Computed values

1. SiO2(101) (α-cristobalite, 4.9 single silanols/nm²), band of the umbrella of CH3 bonded to C (mixed with the bend of CH bonded to two C and O; 5 modes per cell) at the reacting site after the step O-SiMe3* + [AlMe2(OiPr)]2 → O-Al2Me3(OiPr)2* + SiMe4 (earlier: SiMe3(NMe2) binds at O-H and loses NMe2 as HNMe2), in-plane cell area of 1.6 nm²: rev-vdW-DF2 (remark: not checked against measurements; the product may have lower forms) infrared band strength per cell for out-of-plane polarisation 18 km/mol